First-principles data

AuAlSeS in Pma2 | vdW-DF3-opt1 | E_form: -0.65 eV atom⁻¹
Mo₇Ag in P4/mmm | mBEEF (remark: doubtful: it includes the strain energy of another functional's geometry) | E_form: 0.27 eV atom⁻¹
Li₂LaAlTe₄ in P2/m | DFT-PBEsol | E_form: -0.91 eV atom⁻¹
TiHf₂ in Cmmm | BEEF-vdW | E_form: 0.14 eV atom⁻¹
Sr₃Sc₂O₆ in I4/mmm | r2SCAN+rVV10 | E_form: -3.44 eV atom⁻¹
Zr₂TiTe₂ in Cmcm | PET-OMAD-S (machine-learned potential) (remark: doubtful: it includes the strain energy of another functional's geometry) | E_form: -0.65 eV atom⁻¹
Ta₂ZrN₃ in Ima2 | DFT (r2SCAN) | E_form: -1.50 eV atom⁻¹
VCr3 in Immm | DFT (LDA) (remark: doubtful: it includes the strain energy of another functional's geometry) | E_form: -0.05 eV atom⁻¹
Ti₂Nb₂Ru in R-3m | DFT (LDA) (remark: doubtful: it includes the strain energy of another functional's geometry) | E_form: -0.19 eV atom⁻¹
NaCaIrH₆ in F-43m | RPA@r2SCAN | E_form: -0.56 eV atom⁻¹
PtBr₂ClI in C2/m | PET-OMAD-S+D3(BJ) (machine-learned potential) | E_form: -0.53 eV atom⁻¹
Au2CdGeSe2Te2 in C2 | DFT-PBEsol | E_form: -0.11 eV atom⁻¹